Q: What does transition-state theory on HSE06-D3(BJ)//r2SCAN+rVV10 give for the reaction O-AlEt2* + H → O-AlEt(CH2CH2)* + H2 (hydrogen abstraction by a radical; following O-H* + AlEt3 → O-AlEt2* + C2H6; the grafted Al is bonded to one O and one OH of the surface) on α-cristobalite SiO$_2$(101) surface with 4.9 single silanol groups/nm² (in-plane supercell area of 1.63 nm²) (remark: not checked against measurements)?
A: The log10 reaction rate (s⁻¹ per free site, from the gas, 1 Torr, 100 °C) is 3.6, the log10 reaction rate (s⁻¹ per free site, from the gas, 1 Torr, 200 °C) is 3.9, the log10 reaction rate (s⁻¹ per free site, from the gas, 1 Torr, 300 °C) is 4.1 and the log10 reaction rate (s⁻¹ per free site, from the gas, 1 Torr, 400 °C) is 4.3.

Q: What does transition-state theory on RPBE//r2SCAN+rVV10 give for the reaction H2Se(g) → SeH* + H* (dissociative adsorption) at two neighbouring rebonded atoms at a step's foot (bare Si and bare Si) on H-covered Si(001)-(2×1) with rebonded SB step edges, apart from the reacting sites (A = 4.73 nm² per surface cell) (remark: r2SCAN+rVV10 missed its lab check on barriers)?
A: The base-10 logarithm of the per-site rate (s⁻¹, per free site) of barrier crossing from the gas at 1 Torr and 400 °C is 2.4, the base-10 logarithm of the per-site rate (s⁻¹, per free site) of barrier crossing from the gas at 1 Torr and 600 °C is 2.5, the base-10 logarithm of the per-site rate (s⁻¹, per free site) of barrier crossing from the gas at 1 Torr and 800 °C is 2.7 and the base-10 logarithm of the per-site rate (s⁻¹, per free site) of barrier crossing from the gas at 1 Torr and 1000 °C is 2.8.

Q: What does transition-state theory on HSE06-D3(BJ)//r2SCAN+rVV10 give for the reaction SiH3CH3(g) → SiH2CH3* + H* (dissociative adsorption) at the two atoms of one dimer (bare Ge and bare Ge) on clean Si(001)-2×1, with its top three layers of Ge (2.36 nm² cell) (remark: r2SCAN+rVV10 missed its lab check on barriers)?
A: The base-10 logarithm of the per-site rate (s⁻¹, per free site) of barrier crossing from the gas at 1 Torr and 400 °C is 1.7, the base-10 logarithm of the per-site rate (s⁻¹, per free site) of barrier crossing from the gas at 1 Torr and 600 °C is 2.0, the base-10 logarithm of the per-site rate (s⁻¹, per free site) of barrier crossing from the gas at 1 Torr and 800 °C is 2.2, the base-10 logarithm of the per-site rate (s⁻¹, per free site) of barrier crossing from the gas at 1 Torr and 1000 °C is 2.3, the log10 k (s⁻¹) for barrier crossing from the adsorbed state, 400 °C is 7.9 and the log10 k (s⁻¹) for barrier crossing from the adsorbed state, 600 °C is 9.0.